Simulation summary

Within r2SCAN+rVV10, HfRhNiZn(100) surface in I-4m2 (6.0 Å slab) is found to have a near-Fermi-level density of states (DOS, window half-width ≈ 0.2 eV) of 0.678 states/eV per atom.
Within PET-OMat-S (machine-learned potential), FePt4(100) surface in I4/m (12.2 Å slab) is found to have a surface formation energy of 2.5 J m-2.